Simulation summary

Compound	Case	Functional	Remark	Result
clean Sc$_2$O$_3$(111) slab with the bixbyite structure	ligand transfer O* + SOCl2 → O-SOCl* + Cl*, which hands Cl to a top Sc atom (originally bonded to 5 O), cell area 1.67 nm²	RPBE//r2SCAN+rVV10	not checked against measurements; the ligand ends on another atom	reaction energy (from the separated reactants to the product) -1.79 eV; reaction energy (from the separated reactants to the product, at the best site found) -1.97 eV
conversion of Ta(CH$_3$O)$_3$(NH)* + H* to Ta(CH$_3$O)$_2$(NH)* + CH$_3$OH* on the N termination of ε-TaN(10$\bar{1}$1)	-	rev-vdW-DF2	this method puts whole depositions too far uphill	reaction energy (each species adsorbed separately) 0.92 eV
H-terminated Ge(001)-(2×1) except at the reaction site	reaction F* + H* → HF(g) (recombinative desorption) at neighbouring atoms of two dimers in one row (Ge-F and Sn-H), surface supercell of 2.56 nm²	rev-vdW-DF2//r2SCAN+rVV10	not checked against measurements	reaction energy (to the separated products) 1.18 eV; reaction energy (to the adsorbed products, before desorption) 0.92 eV; desorption energy of the gaseous product 0.26 eV
Si$_{27}$C$_{18}$O$_{45}$H$_{54}$ model of porous organosilicate glass (SiCOH) with two methyls for every three silicon atoms	reaction Si-CH3 + HBr → Si-Br + CH4 of one molecule with one Si-CH3 bond, one typical bond, r = 1.84 Å, θ(Si–C–X) = 110°/111°/112°, nearest neighbors of attacked Si: 3 O and 1 C, of leaving C: 3 H and 1 Si	r2SCAN+rVV10	this method missed its lab check on reaction energies; the glass is a bond-switching model	reaction energy (from the free gas and the empty glass, with the by-product removed to the gas, negative if favourable) -1.03 eV
step H$_2$O* + F* → HF* + OH* on θ-CuAl$_2$(101) terminated by Al/Cu	-	rev-vdW-DF2	not checked against measurements	reaction energy (each species adsorbed separately) 0.65 eV
reaction Ni(Me-amd)* → Ni(CH3NC(CH3)NCH2)* + H* on Al-terminated Ni2Al3(10-11)	Me-amd: N,N'-dimethylacetamidinate	r2SCAN+rVV10//rev-vdW-DF2	this method puts whole depositions too far uphill	reaction energy (each species adsorbed separately) -0.22 eV
SiFI₃* scission to SiI₃* + F* on Si-terminated ZrSi₂ (021) (axis convention c < a < b)	-	rev-vdW-DF2	not checked against measurements	reaction energy (each species adsorbed separately) -1.07 eV
CH$_3$CHO* → CH$_3$CO* + H* on η2-CuAl(001) (Al/Cu-terminated, axis convention b < c < a)	-	r2SCAN+rVV10//rev-vdW-DF2	not checked against measurements	reaction energy (each species adsorbed separately) 0.46 eV
F-terminated Si(110) (one F per surface Si atom)	etch step (*Si)SiF3 + H2O(g) → *SiH + SiF3(OH)(g) (H2O breaking the last Si-Si back bond; once the site has reacted with 2 F2), in-plane cell area of 1.25 nm²	r2SCAN+rVV10	not checked against measurements; may include the relief of strain in an etched pit	reaction energy (from the separated reactants to the separated products) -2.12 eV; reaction energy (from the separated reactants to the adsorbed products, before desorption) -2.58 eV; desorption energy of the gaseous product 0.46 eV
reaction CH* → C* + H* on Si-terminated HfSi(210) (axes b < c < a)	-	rev-vdW-DF2	not checked against measurements; the surface itself rearranges	reaction energy (each species adsorbed separately) 0.78 eV
reaction Zr(N(CH3)2)3(Cp)* + H* → Zr(N(CH3)2)3* + CpH* on Al-terminated D023-ZrAl3(110)	-	optB88-vdW//rev-vdW-DF2	this method puts whole depositions too far uphill	reaction energy (each species adsorbed separately) -0.45 eV
elementary step TaF* → Ta* + F* on the Si-terminated TaSi$_2$(10$\bar{1}$2) surface bearing 15.7 pre-adsorbed Si per nm²	A = 1.53 nm²	RPBE//rev-vdW-DF2	this method puts whole depositions too far uphill; the surface itself rearranges; the layer rearranges into a lower form than its reference; an adsorbed state may be short-lived; the layer has a lower arrangement that the search missed; the layer is metastable	reaction energy (each species adsorbed separately) 0.62 eV
the reaction TiO(CH3CH(CH3)O)* → Ti(CH3CH(CH3)O)* + O* on N/Ti-terminated TiN(100)	-	optB88-vdW//rev-vdW-DF2	this method puts whole depositions too far uphill	reaction energy (each species adsorbed separately) 2.37 eV
reaction SiH3CH3* → CH3* + SiH3* on Ni-terminated δ-Ni2Si(100) (axes b < a < c) precovered with 5.7 Cl per nm²	A = 1.05 nm²	RPBE//rev-vdW-DF2	not checked against measurements	reaction energy (each species adsorbed separately) 0.47 eV
Al(CH$_3$)$_3$Cl* dissociation to Al(CH$_3$)$_3$* + Cl* at the (111) surface of nickel	-	optB88-vdW//rev-vdW-DF2	this method puts whole depositions too far uphill; a bond is so stretched that an adsorbate may be little more than its pieces	reaction energy (each species adsorbed separately) -0.13 eV
BPSG (Si$_{28}$B$_6$P$_4$O$_{75}$ model, Si:B:P = 14:3:2)	reaction Si-O + HBr → Si-Br + H-O of one molecule with one Si-O bond, single 1.62 Å bond picked for low TS energy, attacked Si 4-fold coordinated by O, leaving O 2-fold coordinated by Si, bond angle at that O 137°	r2SCAN+rVV10	this method missed its lab check on reaction energies; the glass is a bond-switching model	reaction energy (from the free gas and the empty glass, negative if favourable) 0.69 eV